SrPd3P [Cm] | DFT-r2SCAN | Sr 4d partial density of states at the Fermi level per eV per Sr atom: 0.19 | Pd 4d partial density of states at the Fermi level per eV per Pd atom: 0.21 | P 3p partial density of states at the Fermi level per eV per P atom: 0.37
Hf6P2S [C2/m] | DFT-r2SCAN | bare Drude plasma energy: 3.10 eV | minimum principal-axis bare plasma energy ħω_p,min: 2.83 eV | lowest bulk plasmon energy: 19.57 eV | absorptance averaged over the solar spectrum in the opaque limit: 45 % | daylight transmission at 10 nm thickness: 25 % | width of the hyperbolic region: 0.00 eV